DFT (PBEsol) run on HfNF (F-43m) finished: volume = 11.2 Å3/atom